Q: What does r²SCAN+U give for Cs₂CoTeO₆ (C2/m)?
A: The electrons per atom (filled shells, Te 5p) is 1.2, the band centre from the valence band top (filled shells, Te 5p) is -4.89 eV, the electrons per atom (filled shells, O 2p) is 5.0 and the band centre from the valence band top (filled shells, O 2p) is -2.28 eV.

Task: estimate the r²SCAN+rVV10 result for Ca₃Ag₂Zn₂Sb₄ (P-3m1).
Answer: electrons per atom (filled shells, Ag 4d) 9.9, band centre from the Fermi level (filled shells, Ag 4d) -5.57 eV, electrons per atom (filled shells, Zn 3d) 10, band centre from the Fermi level (filled shells, Zn 3d) -8.01 eV, electrons per atom (filled shells, Sb 5s) 1.8 and band centre from the Fermi level (filled shells, Sb 5s) -9.94 eV

Q: What does r²SCAN+U give for Mn₃CrO₆ (R-3)?
A: The electrons per atom (filled shells, Mn 3d) is 4.9, the band centre from the valence band top (filled shells, Mn 3d) is -4.04 eV, the electrons per atom (filled shells, Cr 3d) is 4.1, the band centre from the valence band top (filled shells, Cr 3d) is -2.82 eV, the electrons per atom (filled shells, O 2p) is 5.1 and the band centre from the valence band top (filled shells, O 2p) is -4.04 eV.

Task: estimate the r²SCAN result for GdIr₄B₄ (P4₂/n).
Answer: electrons per atom (filled shells, B 2p) 2.5 and band centre from the Fermi level (filled shells, B 2p) -5.42 eV

Task: estimate the r²SCAN result for Sc₂MgZrRh₄ (R-3m).
Answer: electrons per atom (filled shells, Sc 3d) 1.8, band centre from the Fermi level (filled shells, Sc 3d) -2.75 eV, electrons per atom (filled shells, Zr 4d) 2.9, band centre from the Fermi level (filled shells, Zr 4d) -3.24 eV, electrons per atom (filled shells, Rh 4d) 8.5 and band centre from the Fermi level (filled shells, Rh 4d) -2.96 eV

Q: What does r²SCAN give for Y₃TiO₅(OH)₃ (P2₁/m)?
A: The electrons per atom (filled shells, H 1s) is 0.3 and the band centre from the valence band top (filled shells, H 1s) is -5.23 eV.

Q: What does r²SCAN give for Ti₈FeGa₂ (Immm)?
A: The electrons per atom (filled shells, Ti 3d) is 2.9, the band centre from the Fermi level (filled shells, Ti 3d) is -1.47 eV, the electrons per atom (filled shells, Fe 3d) is 6.9, the band centre from the Fermi level (filled shells, Fe 3d) is -2.36 eV, the electrons per atom (filled shells, Ga 4s) is 1.2 and the band centre from the Fermi level (filled shells, Ga 4s) is -6.94 eV.

Q: What does r²SCAN give for SrMg₆Zn₃ (P2₁/m)?
A: The electrons per atom (filled shells, Zn 3d) is 10 and the band centre from the Fermi level (filled shells, Zn 3d) is -7.48 eV.

Task: estimate the r²SCAN+rVV10 result for GdYbSe₃ (Cmcm).
Answer: electrons per atom (filled shells, Se 4p) 4.6 and band centre from the Fermi level (filled shells, Se 4p) -2.05 eV

Q: What does r²SCAN give for Mg₂Mn₃AlS₈ (C2/m)?
A: The electrons per atom (filled shells, Mn 3d) is 5.2, the band centre from the Fermi level (filled shells, Mn 3d) is -3.52 eV, the electrons per atom (filled shells, Al 3p) is 1.7, the electrons per atom (filled shells, S 3p) is 5.0 and the band centre from the Fermi level (filled shells, S 3p) is -3.35 eV.

Q: What does r²SCAN give for Y₂Os₂Ge₂B (C2/m)?
A: The electrons per atom (filled shells, Y 4d) is 2.0, the band centre from the Fermi level (filled shells, Y 4d) is -2.70 eV, the electrons per atom (filled shells, Os 5d) is 7.1, the band centre from the Fermi level (filled shells, Os 5d) is -2.95 eV, the electrons per atom (filled shells, Ge 4s) is 1.3 and the band centre from the Fermi level (filled shells, Ge 4s) is -9.42 eV.

Task: estimate the r²SCAN result for Zr₃MnB₇ (Cmcm).
Answer: electrons per atom (filled shells, Zr 4d) 3.0, band centre from the Fermi level (filled shells, Zr 4d) -3.40 eV, electrons per atom (filled shells, Mn 3d) 5.7, band centre from the Fermi level (filled shells, Mn 3d) -2.86 eV, electrons per atom (filled shells, B 2p) 2.5 and band centre from the Fermi level (filled shells, B 2p) -4.88 eV

Task: estimate the r²SCAN result for ScVRh₂Sb₂ (Pmn2₁).
Answer: electrons per atom (filled shells, Sc 3d) 1.9, band centre from the valence band top (filled shells, Sc 3d) -2.06 eV, electrons per atom (filled shells, V 3d) 3.8, band centre from the valence band top (filled shells, V 3d) -1.84 eV, electrons per atom (filled shells, Rh 4d) 8.4 and band centre from the valence band top (filled shells, Rh 4d) -3.06 eV

Task: estimate the r²SCAN+rVV10 result for BaAuSnTe₃ (P2₁/m).
Answer: electrons per atom (filled shells, Ba 5p) 6.0, band centre from the Fermi level (filled shells, Ba 5p) -13.52 eV, electrons per atom (filled shells, Au 5d) 9.7, band centre from the Fermi level (filled shells, Au 5d) -4.42 eV, electrons per atom (filled shells, Sn 5s) 1.8 and band centre from the Fermi level (filled shells, Sn 5s) -6.16 eV

Task: estimate the r²SCAN result for La2Pd4CuSn3 (P-4m2).
Answer: electrons per atom (filled shells, La 5d) 2.0, band centre from the Fermi level (filled shells, La 5d) -2.15 eV, electrons per atom (filled shells, La 4f) 0.1, band centre from the Fermi level (filled shells, La 4f) -1.71 eV, electrons per atom (filled shells, Pd 4d) 9.3 and band centre from the Fermi level (filled shells, Pd 4d) -3.25 eV

Task: estimate the r²SCAN+rVV10 result for ZrTaTe4 (C2/m).
Answer: electrons per atom (filled shells, Te 5p) 4.3 and band centre from the Fermi level (filled shells, Te 5p) -3.13 eV

Q: What does r²SCAN give for Ti₂MnPtC (P4/mmm)?
A: The electrons per atom (filled shells, C 2p) is 3.5 and the band centre from the Fermi level (filled shells, C 2p) is -4.26 eV.

Task: estimate the r²SCAN+rVV10 result for K₃SrMg₂Cl₉ (P-3m1).
Answer: electrons per atom (filled shells, K 3p) 6.0, band centre from the valence band top (filled shells, K 3p) -11.78 eV, electrons per atom (filled shells, Cl 3p) 5.8 and band centre from the valence band top (filled shells, Cl 3p) -1.28 eV

Task: estimate the r²SCAN+rVV10 result for Zr₃Se₄ (P6₃/m).
Answer: electrons per atom (filled shells, Zr 4d) 3.1, band centre from the Fermi level (filled shells, Zr 4d) -3.00 eV, electrons per atom (filled shells, Se 4p) 4.5 and band centre from the Fermi level (filled shells, Se 4p) -4.15 eV

Q: What does r²SCAN+rVV10 give for C₂₀H₂₂AuF₆N₂O₆Sb (P-1)?
A: The electrons per atom (filled shells, N 2p) is 3.7, the band centre from the valence band top (filled shells, N 2p) is -5.33 eV, the electrons per atom (filled shells, H 1s) is 0.7, the band centre from the valence band top (filled shells, H 1s) is -5.30 eV, the electrons per atom (filled shells, Au 5d) is 9.4 and the band centre from the valence band top (filled shells, Au 5d) is -2.73 eV.

Q: What does r²SCAN give for Ca₅Bi₆O₈Br₁₂ (Immm)?
A: The electrons per atom (filled shells, Bi 6s) is 1.8, the band centre from the valence band top (filled shells, Bi 6s) is -8.31 eV, the electrons per atom (filled shells, Bi 6p) is 1.4, the band centre from the valence band top (filled shells, Bi 6p) is -3.20 eV, the electrons per atom (filled shells, O 2p) is 5.0 and the band centre from the valence band top (filled shells, O 2p) is -2.37 eV.

Task: estimate the r²SCAN result for La3Au4Ge4 (Immm).
Answer: electrons per atom (filled shells, Ge 4s) 1.4, band centre from the Fermi level (filled shells, Ge 4s) -8.81 eV, electrons per atom (filled shells, Ge 4p) 3.1 and band centre from the Fermi level (filled shells, Ge 4p) -2.95 eV

Task: estimate the r²SCAN+U result for NaPuO(AsO₄) (C2/c).
Answer: electrons per atom (filled shells, As 4p) 1.2, band centre from the valence band top (filled shells, As 4p) -5.89 eV, electrons per atom (filled shells, O 2p) 4.9 and band centre from the valence band top (filled shells, O 2p) -3.39 eV

Q: What does r²SCAN+U+rVV10 give for SrMn₃I₈ (R-3m)?
A: The electrons per atom (filled shells, Mn 3d) is 5.3, the band centre from the valence band top (filled shells, Mn 3d) is -3.77 eV, the electrons per atom (filled shells, I 5p) is 5.6 and the band centre from the valence band top (filled shells, I 5p) is -1.59 eV.